DFT results

1. crystalline InGaZnO₄ (R3m) containing 7.7×10²⁰ cm⁻³ of substitutional F on 1.56% of the O positions, crystal with Ga and Zn in separate layers, periodic array of neutral dopants, site beside 1 Ga and 3 Zn, at the undoped r2SCAN lattice, site symmetry 3m, no spin-orbit coupling: LAK on r2SCAN geometries (remark: not checked against measurements; another form is close in energy, and other methods may prefer it) Fermi level above the conduction band edge (undoped host with as many electrons in rigid bands) 0.971 eV, density of states at the Fermi level (undoped host with as many electrons in rigid bands) 1.5e+21 per eV per cm³
2. wurtzite GaN [P6₃mc], Sc incorporated on the Ga sublattice complexed with a Ga vacancy (ScGa–VGa), spin magnetic moments of 3 and 2 μB in charge states 0 and -1, respectively: HISS + one-dimensional multiphonon theory with HSE06 coupling (remark: the spin is unsure; from an extrapolated curve; other routes probably dominate; such values missed their lab check badly, and real capture can be far faster) direct multiphonon capture cross-section at 300 K (hole capture at charge -1) 3.4e-18 cm²
3. the gas-phase reaction MoO(OEt)4 → MoO(OEt)3 + OEt: a collision-limit estimate on PBE0-D3(BJ) (remark: not checked against measurements) log10 of an upper bound on the high-pressure rate constant in s⁻¹ (200 °C) -7.0, log10 of an upper bound on the high-pressure rate constant in s⁻¹ (300 °C) -2.0, log10 of an upper bound on the high-pressure rate constant in s⁻¹ (400 °C) 1.4
4. single gas-phase pair of neutral Ne and Ta atoms, head-on impact, CM-frame energies, lowest electronic state obtained: scalar-relativistic LDA (remark: not checked against measurements; lacks spin-orbit coupling, which matters here) distance of closest approach (at 1 eV) 1.915 Å, distance of closest approach (at 3 eV) 1.692 Å, distance of closest approach (at 10 eV) 1.439 Å, distance of closest approach (at 30 eV) 1.201 Å, distance of closest approach (at 100 eV) 0.934 Å, distance of closest approach (at 300 eV) 0.713 Å